Simulation summary

Crystal	Space group	Case	Theory	Remark	Result
Y₃Sc₂GaN₆	P3m1	-	PW91	-	directional harmonic mean hole mass ⟨1/m_h*⟩⁻¹ 0.558 m0
WMoS₃Se	Cm	+1.5% equibiaxial strain in (100)	PBE+D3(BJ)	-	directional harmonic mean hole mass ⟨1/m_h*⟩⁻¹ 0.663 m0; total energy per atom referenced to zero strain 6.426 meV per atom; mean biaxial stress (tension positive) 3.897 GPa
CaZn₃O₄	R3m	under uniaxial strain of -2.4% in the [11-20] direction	DFT-PBEsol	-	directional harmonic mean hole mass ⟨1/m_h*⟩⁻¹ 1.017 m0; total energy per atom referenced to zero strain 1.709 meV per atom; stress along the uniaxial loading direction (positive for tension) -2.227 GPa
Sn₂Ge₂SeTe₃	Cm	under uniaxial strain of +0.8% in the [001] direction	DFT-PBE	doubtful	directional harmonic mean hole mass ⟨1/m_h*⟩⁻¹ 0.288 m0